Calculated properties

PBE+D3(BJ) run on In2AlAs3 (P3m1, #156), -1% uniaxial strain along [1-100] finished: calculated smallest direct gap = 0.217 eV